At the r2SCAN+D3(BJ) level, a neutral Pt interstitial in HfPt4Se10 (P-3m1) (45-atom cell, from the pure elements) shows a formation energy of 1.01 eV.
According to GGA-PBEsol, monoclinic TiNb₃Co₇Cu (Cm) has a density of states within about 0.4 eV of the Fermi energy of 1.416 states/eV per atom.
At the HSE level, orthorhombic Zr₃PtN (Cmcm) shows a density of states within about 0.4 eV of the Fermi energy of 0.420 states/eV per atom.
At the HSE level, the trigonal LaZn₂As₂(101̄1) surface (P3̄m1) (9.7-Å-thick slab) shows a work function of 3.20 eV.
At the MS1 level, hexagonal MoCo₂ (P6₃/mmc) shows a density of states within about 0.4 eV of the Fermi energy of 1.346 states/eV per atom.
At the HSEsol level, the tetragonal Ba₃Mg₄La(110) surface (P4/mmm) (11.7-Å-thick slab) shows a work function of 2.55 eV.
At the BEEF-vdW level, the orthorhombic TiW₂NbO₈(100) surface (Cmm2) (10.1-Å-thick slab) shows a density of states within about 0.2 eV of the Fermi energy of 0.384 states/eV per atom.
According to r2SCAN+SOC, the tetragonal FrTl₂Cl₃(100) surface (I4/mmm) (4.7-Å-thick slab) has an electron affinity of 1.86 eV.
At the r2SCAN+D3(BJ) level, a two-dimensional structure of monoclinic AsP₃ (Pm) (1-layer slab) (remark: doubtful) shows a valence band maximum below the vacuum level of 5.99 eV.
According to DFT-LDA, Po2Bi2S (R-3m) (remark: without LO-TO splitting) has a maximum zone-center phonon frequency (no LO-TO splitting) of 186 1/cm.
At the rev-vdW-DF2 level, the trigonal TiTa₆Nb₂(0001) surface (P3̄m1) (17.0-Å-thick slab) (remark: doubtful: it includes the strain energy of another functional's geometry) shows a γ_surf of 2.82 J m-2.
At the HSE level, Ga substituting for Ge (site 4 of 5) in Ge15Si (Fmm2) (1 in 30) (remark: doubtful: it includes the strain energy of another functional's geometry) shows a substitution energy E_sub of 0.38 eV.
According to r²SCAN, neutral V_As (site 3 of 4) in monoclinic Ga₆AlAs₄Sb₃ (Cm) (cell size N_atoms = 42) has a mean radial displacement of the defect's first coordination shell (positive outward) of -0.194 Å and a largest atomic shift in the host crystal of 0.562 Å.
According to HSE, tetragonal LaPd₄In₂ (I4/mmm) (remark: doubtful: it includes the strain energy of another functional's geometry) has an E_f of -0.90 eV/atom.
According to GGA-PBEsol, the tetragonal Y₂ScIn₂(100) surface (P4/mbm) (15.6-Å-thick slab) has a γ_surf of 1.42 J m-2.
At the HSE level, the (100) surface of Ga5As4Sb (I-4) (9.1 Å film) shows a theoretical minimum direct energy gap of 1.525 eV.
According to DFT-LDA, tetragonal RbIF (I4/mmm) has a mean atomic volume of 27.6 Å³ per atom.
According to r2SCAN+SOC, the rhombohedral Bi₂AsTe(101̄0) surface (R3̄m) (3.9-Å-thick slab) has a work function of 4.71 eV.
At the HSE level, Pb_Ge in tetragonal CaPtGeSi₂ (I4mm) (1 of 9 replaced) shows a density of states within about 0.4 eV of the Fermi energy of 0.244 states/eV per atom.
According to HLE17, tetragonal Mg₇NiO₈ (P4/mmm) has a maximum site-projected spin moment of 1.595 μ_B.
At the HSE06+D3(BJ) level, a neutral Te vacancy (next to 3 Ga) in InGa2TeSe2 (P1) (36-atom cell) shows a theoretical largest eigenvalue gap in the neighborhood of the Fermi level of 1.070 eV and a theoretical energy gap between occupied and unoccupied states of 1.070 eV.
According to DD-r2SCANH, O_F in rhombohedral KSnF₃ (R3̄) (16.7% O doping) (remark: doubtful) has a theoretical largest eigenvalue gap in the neighborhood of the Fermi level of 4.046 eV.
According to MACE-MPA-0 (machine-learned potential), the orthorhombic Ta₅Nb₆Pd(001) surface (Immm) (13.7-Å-thick slab) has a γ_surf of 2.35 J m-2.
At the MACE-MPA-0+D3(BJ) (machine-learned potential) level, trigonal BaMg₂N₂O₈ (P3̄) shows a Hill shear modulus of 23.08 GPa, a Young's modulus (Voigt–Reuss–Hill average) of 60.78 GPa, a single-crystal elastic constant C11 of 115.4 GPa, a single-crystal elastic constant C12 of 49.91 GPa, a single-crystal elastic constant C13 of 26.44 GPa and a single-crystal elastic constant C33 of 77.97 GPa.